Calculated properties

According to HSE06 on r²SCAN+rVV10 geometries, tetragonal (P42/nmc) Hf0.5Zr0.5O2 with Ti on 12.5% of the cation sites (clamped to the polar phase's (001) plane at 0% biaxial strain, in its own lowest orientation, one quasi-random Hf14Zr14Ti4O64 cell) (remark: not checked against measurements; the tetragonal cell is distorted, and is tetragonal only on average) has an offset of the highest occupied level from that of the polar Pca2_1 film, aligned at the anions of -0.13 eV and a CBO with respect to the polar Pca21 film, aligned at the anions of 0.28 eV.
At the HSE06 on r²SCAN+rVV10 geometries level, Zn-doped antipolar orthorhombic Pbca Hf0.5Zr0.5O2 with 3.12% Zn on the cation sites and 1.56% charge-compensating O vacancies on the O sites (film constrained in plane to the (001) net of the polar phase, biaxially strained by +2%, own lowest-energy orientation, alloy modeled by one Zr16Hf15ZnO63 SQS) (remark: not checked against measurements) shows an offset of the highest occupied level from that of the polar Pca2_1 film, aligned at the anions of -0.13 eV and a CBO with respect to the polar Pca21 film, aligned at the anions of 0.11 eV.
At the HSE06 on r²SCAN+rVV10 geometries level, polar orthorhombic (Pca21) HfO2 with Gd on 12.5% of the cation sites and compensating vacancies on 3.12% of the O sites (clamped to the polar phase's (111) plane at +2% biaxial strain, in its own lowest orientation, one quasi-random Hf28Gd4O62 cell) (remark: not checked against measurements; 4f levels left out) shows an offset of the highest occupied level from that of the polar Pca2_1 film, aligned at the anions of 0.00 eV and a CBO with respect to the polar Pca21 film, aligned at the anions of 0.00 eV.
At the HSE06 on r²SCAN+rVV10 geometries level, tetragonal (P42/nmc) HfO2 with N on 3.12% of the anion sites and compensating vacancies on 1.56% of the O sites (clamped to the polar phase's (001) plane at 0% biaxial strain, in its own lowest orientation, Hf32O61N2 cell) (remark: not checked against measurements; the tetragonal cell is distorted, and is tetragonal only on average) shows an offset of the highest occupied level from that of the polar Pca2_1 film, aligned at the anions of 0.27 eV and a CBO with respect to the polar Pca21 film, aligned at the anions of 0.54 eV.
At the HSE06 on r²SCAN+rVV10 geometries level, Al-Nb co-doped m-HfO2 (P21/c), 6.25 cat% Al and 6.25 cat% Nb (film constrained in plane to the (001) net of the polar phase, biaxially strained by -2%, own lowest-energy orientation, alloy modeled by one Hf28Al2Nb2O64 SQS) (remark: not checked against measurements) shows an offset of the highest occupied level from that of the polar Pca2_1 film, aligned at the anions of -0.05 eV and a CBO with respect to the polar Pca21 film, aligned at the anions of -0.13 eV.
At the HSE06 on r²SCAN+rVV10 geometries level, tetragonal (P42/nmc) ZrO2 with Ga on 12.5% of the cation sites and compensating vacancies on 3.12% of the O sites (clamped to the polar phase's (111) plane at 0% biaxial strain, in its own lowest orientation, one quasi-random Zr28Ga4O62 cell) (remark: not checked against measurements; the polar phase is strongly distorted; the tetragonal cell is distorted, and is tetragonal only on average) shows an offset of the highest occupied level from that of the polar Pca2_1 film, aligned at the anions of -0.03 eV and a CBO with respect to the polar Pca21 film, aligned at the anions of -0.03 eV.
According to HSE06 on r²SCAN+rVV10 geometries, Y-doped antipolar orthorhombic Pbca HfO2 with 12.5% Y on the cation sites and 3.12% charge-compensating O vacancies on the O sites (film constrained in plane to the (001) net of the polar phase, biaxially strained by +2%, own lowest-energy orientation, alloy modeled by one Hf28Y4O62 SQS) (remark: not checked against measurements) has an offset of the highest occupied level from that of the polar Pca2_1 film, aligned at the anions of -0.05 eV and a CBO with respect to the polar Pca21 film, aligned at the anions of 0.13 eV.